PBE+D3(BJ) run on VSn3S8 (vanadium tin sulfide) (P2/m), -1.6% [010] uniaxial strain finished: lattice parameter along the a axis = 6.321 Å, unit cell dimension b = 3.510 Å, c-axis length = 11.32 Å, theoretical density = 4.386 g/cm³, mean nearest-neighbour distance = 2.483 Å, distance from sulfur to the closest atom in its first coordination shell = 2.369 Å